Task: estimate the rev-vdW-DF2 result for the reaction cyclo[CH(O)CHCHCHCHCH]* → cyclo[CCHCH(O)CHCHCH]* + H* on Ir(111).
Answer: C-H bond length in the transition state (breaking bond) 1.58 angstrom, ν_imag of the transition state (magnitude, slab frozen) 914 cm^-1, net charge on the adsorbate at the saddle point (Bader partitioning) -0.56 e and change in forward activation energy on including zero-point energy -0.19 eV

Task: estimate the rev-vdW-DF2 result for the reaction Rh(C2H5)F5* → Rh(C2H4)F5* + H* on Rh(111) (remark: further bonds break past the saddle).
Answer: C-H bond length in the transition state (breaking bond) 1.65 angstrom, ν_imag of the transition state (magnitude, slab frozen) 876 cm^-1, net charge on the adsorbate at the saddle point (Bader partitioning) -1.24 e and change in forward activation energy on including zero-point energy -0.17 eV

Q: What does rev-vdW-DF2 give for the reaction CH3CH(CH3)CH3* → CH3C(CH3)CH3* + H* on Ru(10-11)?
A: The C-H bond length in the transition state (breaking bond) is 1.53 angstrom, the ν_imag of the transition state (magnitude, slab frozen) is 857 cm^-1, the net charge on the adsorbate at the saddle point (Bader partitioning) is -0.11 e and the change in forward activation energy on including zero-point energy is -0.13 eV.

Task: estimate the rev-vdW-DF2 result for the reaction Mo(C6H6)(CO)3* + O* → Mo(cyclo[CCHCHCHCHCH])(CO)3* + OH* on Mo(110).
Answer: C-H bond length in the transition state (breaking bond) 1.53 angstrom, H-O bond length in the transition state (forming bond) 1.21 angstrom, ν_imag of the transition state (magnitude, slab frozen) 1365 cm^-1, net charge on the adsorbate at the saddle point (Bader partitioning) -3.47 e and change in forward activation energy on including zero-point energy -0.26 eV

Q: What does rev-vdW-DF2 give for the reaction chd* → cyclo[CH2CHCHCHCHCH]* + H* on Ni(111) (chd: 1,3-cyclohexadiene)?
A: The C-H bond length in the transition state (breaking bond) is 1.38 angstrom, the ν_imag of the transition state (magnitude, slab frozen) is 591 cm^-1, the net charge on the adsorbate at the saddle point (Bader partitioning) is -0.31 e and the change in forward activation energy on including zero-point energy is -0.13 eV.

Q: What does rev-vdW-DF2 give for CHCHCHCHC* + O* -> CHCHCCHC* + OH* on Co (0001)?
A: The C-H bond length in the transition state (breaking bond) is 1.46 angstrom, the H-O bond length in the transition state (forming bond) is 1.26 angstrom, the ν_imag of the transition state (magnitude, slab frozen) is 1481 cm^-1, the net charge on the adsorbate at the saddle point (Bader partitioning) is -1.94 e and the change in forward activation energy on including zero-point energy is -0.17 eV.